formula	space group	system	method	remark	ΔE relative to the Pm configuration [meV atom⁻¹]
Ag₂AsK₂PRb₂	P1, no. 1	P1-ordered, unlike-pair fraction 67%	DFT-r2SCAN	-	0.176
Hg₄SSe₃	P-1, no. 2	-	r²SCAN+D4	doubtful: it includes the strain energy of another functional's geometry	-0.373
GaInN₄SnZn	Amm2, no. 38	Cm-ordered, unlike-pair fraction 50%	OFR2	doubtful: it includes the strain energy of another functional's geometry	17.22
MgO₂Zn	Cm, no. 8	-	MACE-MPA-0 (machine-learned potential)	-	2.122
Mo₂SSe₃	P-1, no. 2	-	rev-vdW-DF2	-	0.817
NbPtAg3Pd	P1	-	DFT (LDA)	doubtful: it includes the strain energy of another functional's geometry	-3.203
Al₃GaGe₄Se₄	R-3m, no. 166	-	PET-OMat-S (machine-learned potential)	doubtful: it includes the strain energy of another functional's geometry	-7.547
SSeZn₂	Cm, no. 8	-	DFT-PBEsol	-	1.834
Ba2SrCaSe3S	P1	-	r²SCAN+rVV10+SOC	doubtful: it includes the strain energy of another functional's geometry	2.495
Cs₄Pd₂SeTe₃	C2/m, no. 12	Cm-ordered, unlike-pair fraction 0%	DFT-HSE06	-	2.484
PdPt₃Si₄	P-1, no. 2	-	DFT-HSE06	doubtful: it includes the strain energy of another functional's geometry	-3.510
TlInSn2Bi2	Pc	-	DFT-PBEsol	-	-0.148
BaBr₄H₂Sr	P1, no. 1	P1-ordered, unlike-pair fraction 67%	rMS-RPBEl	doubtful: it includes the strain energy of another functional's geometry	1.131
K₂MgSSe₃Zr	P1, no. 1	-	DFT-HSE06	-	4.529
Mo₂Se₃Te	Cm, no. 8	-	HSE06+D3(BJ)	doubtful: it includes the strain energy of another functional's geometry	37.15
Ni₂PdPtSi₄	P1, no. 1	P1-ordered, unlike-pair fraction 67%	optB88-vdW	doubtful: it includes the strain energy of another functional's geometry	-1.606